First-principles data

Crystal  Symmetry  System  Functional  Net spin on all the As atoms [electrons]  Net spin on all the C atoms [electrons]  Net spin on all the Mg atoms [electrons]  Net spin on all the Si atoms [electrons]
4H-silicon carbide  No. 186  As–Mg defect pair (AsSi–MgSi), 4H polytype, charge +1, spin 1, on the hexagonal site of Si and the quasi-cubic site of Si, about Cs symmetry  HSE  0.00  1.85  0.10  0.05